DFT results

Within HSE06 ΔSCF on r²SCAN+rVV10 geometries, a surface Al atom (bonded to 3 N, and to O of the adsorbate; 1.9 Å below the adsorbate-free surface's top heavy atom) beside reacted CO2 (turned into CH2NO2 (with NH2 from the slab, on Al)) on AlN(0001), with NH2 on three in four of the top Al atoms and NH3 on the rest (coverage 1.00 per nm²) (remark: its lab check passed, but had no case like this; the slab has an unscreened polarization field; the slab's own field lowers the top's lines by roughly 0.55 eV against the substrate's; its calibration, in a metal, may not carry over; other products may be lower) is found to have an Al 2p3/2 binding energy (referenced to the vacuum level of the adsorbate-free surface, calibrated to one measured line) of 77.56 eV.

Within HSE06 ΔSCF on r²SCAN+rVV10 geometries, a surface Al atom (bonded to 5 O, and to Cl of the adsorbate; level with the adsorbate-free surface's top heavy atom) beside reacted SiMe3Cl (split into C3H9Si (on O) and Cl (on Al)) on clean α-Al2O3(1-102) (coverage 0.82 per nm²) (remark: its lab check passed, but had no case like this; its calibration, in a metal, may not carry over; other products may be lower) is found to have an Al 2p3/2 binding energy (referenced to the vacuum level of the adsorbate-free surface, calibrated to one measured line) of 79.03 eV.

A surface Al atom (bonded to 6 Al, and to Cl of the adsorbate; 0.3 Å above the adsorbate-free surface's top heavy atom) beside the adsorbed product of the step TaCl5 → TaCl4* + Cl* on pristine Al(111) (coverage 0.91 per nm²) was studied in RPBE ΔSCF on r²SCAN+rVV10 geometries (remark: its lab check passed, but had no case like this; the product may have lower forms), where its Al 2p3/2 core-level binding energy (CLBE, Fermi-level reference, aligned to one measured peak) equals 73.05 eV and its ΔEB(Al 2p3/2) relative to the substrate line equals 0.40 eV.